Simulation summary

According to DFT-HSE06, WAl3 (Fmmm) has an average volume per atom of 14.9 A^3/atom.

According to DFT-HSE06, Ga incorporated on the Pt sublattice (Ga_Pt) in delafossite PtCoO2 (1/7 substitution) has a substitution energy E_sub of -1.37 eV.

According to DFT (LDA), neutral antisite Hg on the S sublattice (Hg_S) (site 1 of 4) in Cd6HgS4Se3 (R3m) (relative to the pure elements, supercell of 42 atoms) (remark: doubtful: it includes the strain energy of another functional's geometry) has a formation enthalpy of 2.98 eV.

At the DFT-PBEsol level, a (10-10)-oriented surface of Mg3TiRh4 (R-3m) (d_slab = 3.8 Å) shows a specific surface energy of 2.04 J/m².